When a F vacancy defect (Vac_F) in Mg2BO3F [Pnma] is calculated with r2SCAN with HSE06 band edges (remark: further charges may be stable), the unpaired-spin count for q = +1 is 0.00, the unpaired-spin count for q = 0 is 1 and the unpaired-spin count for q = -1 is 0.00. When a Se interstitial (Se_i) in ordered Mg0.5Zn0.5Se [Pmn2_1] is calculated with r2SCAN+rVV10 with HSE06 band edges, the unpaired-spin count for q = +1 is 1, the unpaired-spin count for q = 0 is 0.00 and the unpaired-spin count for q = -2 is 0.00. We ran r2SCAN+rVV10 with HSE06 band edges on interstitial Ge in SnGe7Te8 [R3m] and found that its unpaired-spin count for q = +2 is 0.00, its unpaired-spin count for q = +1 is 1, its unpaired-spin count for q = 0 is 0.00, its unpaired-spin count for q = -1 is 1 and its unpaired-spin count for q = -2 is 0.00. We ran r2SCAN with HSE06 band edges on a Cl atom occupying an O lattice site (Cl_O) in orthorhombic-I zirconium(IV) oxide [Pbca] (8c (0.13, 0.71, 0.37)) (remark: further charges may be stable) and found that its unpaired-spin count for q = +1 is 0.00 and its unpaired-spin count for q = 0 is 1. When F on O's site in C9H6CrO3 [P21/m] (site 4f at 0.43 0.06 0.28) is calculated with r2SCAN+rVV10 with HSE06 band edges, the unpaired-spin count for q = +1 is 0.00, the unpaired-spin count for q = 0 is 1 and the unpaired-spin count for q = -1 is 0.00. When a Ge vacancy defect (Vac_Ge) in magnesium germanium diarsenide [I-42d] is calculated with r2SCAN with HSE06 band edges (remark: further charges may be stable), the unpaired-spin count for q = +2 is 0.00, the unpaired-spin count for q = +1 is 1, the unpaired-spin count for q = 0 is 0.00 and the unpaired-spin count for q = -2 is 0.00. We ran r2SCAN+rVV10 with HSE06 band edges on a Se vacancy defect (Vac_Se) in Ga2AgAsSe2 [I-4m2] and found that its unpaired-spin count for q = 0 is 0.00 and its unpaired-spin count for q = -1 is 1. We ran r2SCAN with HSE06 band edges on a F atom occupying an O lattice site (F_O) in magnesium metagermanate [Pbca] (8c (0.03, 0.69, 0.49)) and found that its unpaired-spin count for q = +1 is 0.00, its unpaired-spin count for q = 0 is 1 and its unpaired-spin count for q = -1 is 0.00. We ran r2SCAN+rVV10 with HSE06 band edges on a N atom occupying a Se lattice site (N_Se) in ordered Mg0.2Cd0.8Se [I-4] (8g site at (0.1, 0.8, 0.76)) and found that its unpaired-spin count for q = +2 is 1, its unpaired-spin count for q = +1 is 0.00, its unpaired-spin count for q = 0 is 1 and its unpaired-spin count for q = -1 is 0.00. We ran r2SCAN with HSE06 band edges on an Ag-on-In antisite defect (Ag_In) in AgInS2O8 [C2/m] (remark: further charges may be stable) and found that its unpaired-spin count for q = -1 is 1 and its unpaired-spin count for q = -2 is 0.00. We ran r2SCAN with HSE06 band edges on a Sc atom occupying a Hf lattice site (Sc_Hf) in rutile hafnium(IV) oxide (remark: further charges may be stable) and found that its unpaired-spin count for q = 0 is 1 and its unpaired-spin count for q = -1 is 0.00. When an O interstitial (O_i) in Ta2Bi4O11 [P-1] is calculated with r2SCAN with HSE06 band edges (remark: further charges may be stable), the unpaired-spin count for q = +2 is 0.00, the unpaired-spin count for q = -1 is 1 and the unpaired-spin count for q = -2 is 0.00. We ran r2SCAN+rVV10 with HSE06 band edges on a S-on-F antisite defect (S_F) in AsSF [P2_1/m] and found that its unpaired-spin count for q = +1 is 0.00, its unpaired-spin count for q = 0 is 1 and its unpaired-spin count for q = -1 is 0.00. We ran r2SCAN with HSE06 band edges on a Mg-on-Ga antisite defect (Mg_Ga) in ordered inverse spinel magnesium gallium oxide [P4_122] (Wyck. 4b, frac. coords. 0.5 0.24 0) and found that its unpaired-spin count for q = +1 is 0.00, its unpaired-spin count for q = 0 is 1 and its unpaired-spin count for q = -1 is 0.00. When Sb on Ga's site in Ga7AlSb8 [F-43m] (site 4a at 0 0 0) is calculated with r2SCAN+rVV10 with HSE06 band edges (remark: further charges may be stable), the unpaired-spin count for q = +2 is 0.00, the unpaired-spin count for q = +1 is 1 and the unpaired-spin count for q = 0 is 0.00. We ran r2SCAN with HSE06 band edges on a Zr-on-Si antisite defect (Zr_Si) in baghdadite (ZrCa3Si2O9) (4e site (0.17, 0.62, 0.68)) and found that its unpaired-spin count for q = -4 is 0.00. We ran r2SCAN+rVV10 with HSE06 band edges on a S-on-Cd antisite defect (S_Cd) in ordered CdSe0.2S0.8 [R3m] (site 3a: 0 0 0.8) (remark: further charges may be stable) and found that its unpaired-spin count for q = +1 is 1, its unpaired-spin count for q = 0 is 0.00, its unpaired-spin count for q = -1 is 1 and its unpaired-spin count for q = -2 is 0.00. When interstitial Cu in CuNb13O33 [C2/m] is calculated with r2SCAN with HSE06 band edges (remark: further charges may be stable; By its imaginary polar vibration the perfect crystal would distort at 0 K, and these numbers are for the undistorted form), the unpaired-spin count for q = +3 is 0.00, the unpaired-spin count for q = +2 is 1 and the unpaired-spin count for q = +1 is 0.00. We ran r2SCAN with HSE06 band edges on a Nb atom occupying a Ti lattice site (Nb_Ti) in TiCuNaS3 [Pnma] and found that its unpaired-spin count for q = +1 is 0.00 and its unpaired-spin count for q = 0 is 1. We ran r2SCAN with HSE06 band edges on a Cu-on-Al antisite defect (Cu_Al) in AlCuTeSe [Cc] (remark: further charges may be stable) and found that its unpaired-spin count for q = 0 is 2, its unpaired-spin count for q = -1 is 1 and its unpaired-spin count for q = -2 is 0.00. When an Al atom occupying a Zr lattice site (Al_Zr) in Ag2ZrSe2O6F2 [Cmce] is calculated with r2SCAN with HSE06 band edges (remark: further charges may be stable), the unpaired-spin count for q = 0 is 1 and the unpaired-spin count for q = -1 is 0.00. When a N atom occupying a Te lattice site (N_Te) in In2ZnTe3Se [P1] (site 1a: 0.39 0.36 0.73) is calculated with r2SCAN+rVV10 with HSE06 band edges (remark: further charges may be stable), the unpaired-spin count for q = 0 is 1 and the unpaired-spin count for q = -1 is 0.00. When a Cr atom occupying an As lattice site (Cr_As) in orpiment (arsenious sulfide) (4e site (0.38, 0.18, 0.01)) is calculated with r2SCAN+rVV10 with HSE06 band edges, the unpaired-spin count for q = +1 is 2, the unpaired-spin count for q = 0 is 3 and the unpaired-spin count for q = -1 is 4. When an O vacancy defect (Vac_O) in C15H18N2O2S [P-1] (2i site at (0.37, 0.4, 0.71)) is calculated with r2SCAN+rVV10 with HSE06 band edges, the unpaired-spin count for q = +1 is 1 and the unpaired-spin count for q = 0 is 0.00. We ran r2SCAN with HSE06 band edges on an O vacancy defect (Vac_O) in Ba3GeO5 [I4/mcm] (4c (0, 0, 0)) (remark: further charges may be stable; The perfect crystal gains by a distortion that a defect or a carrier set off in another calculation, so it is probably unstable at 0 K, and these numbers are for the undistorted form) and found that its unpaired-spin count for q = +2 is 0.00, its unpaired-spin count for q = +1 is 1 and its unpaired-spin count for q = 0 is 0.00. When Cl on O's site in AlSiO3 [P-31m] is calculated with r2SCAN with HSE06 band edges, the unpaired-spin count for q = +1 is 0.00, the unpaired-spin count for q = 0 is 1 and the unpaired-spin count for q = -1 is 0.00. When a F atom occupying an O lattice site (F_O) in C10H12CdN4O4 [P-1] (2i site at (0.13, 0.29, 0.89)) is calculated with r2SCAN+rVV10 with HSE06 band edges, the unpaired-spin count for q = +1 is 0.00, the unpaired-spin count for q = 0 is 1 and the unpaired-spin count for q = -1 is 0.00. When a P vacancy defect (Vac_P) in AlK3P2 [P-1] (2i site at (0.41, 0.41, 0.96)) is calculated with r2SCAN+rVV10 with HSE06 band edges (remark: further charges may be stable), the unpaired-spin count for q = +3 is 0.00, the unpaired-spin count for q = +2 is 1 and the unpaired-spin count for q = +1 is 0.00. We ran r2SCAN with HSE06 band edges on a Si atom occupying a Sb lattice site (Si_Sb) in SnAlSbO6 [P-31c] (remark: further charges may be stable) and found that its unpaired-spin count for q = 0 is 1 and its unpaired-spin count for q = -1 is 0.00. When a Zr vacancy defect (Vac_Zr) in Zr3La4O12 [P1] (site 1a: 0.84 0.7 0.46) is calculated with r2SCAN with HSE06 band edges, the unpaired-spin count for q = -2 is 0.00 and the unpaired-spin count for q = -4 is 0.00. We ran r2SCAN with HSE06 band edges on a N atom occupying an O lattice site (N_O) in Bi2Sr2O5 [P2_1/m] (2e site (0.52, 0.25, 0.75)) and found that its unpaired-spin count for q = +3 is 2, its unpaired-spin count for q = +2 is 1, its unpaired-spin count for q = +1 is 0.00, its unpaired-spin count for q = 0 is 1 and its unpaired-spin count for q = -1 is 0.00. When a F atom occupying a Se lattice site (F_Se) in La10Se19 [P4_2/n] (site 2a: 0.25 0.25 0.25) is calculated with r2SCAN+rVV10 with HSE06 band edges (remark: further charges may be stable), the unpaired-spin count for q = +1 is 0.00 and the unpaired-spin count for q = 0 is 1.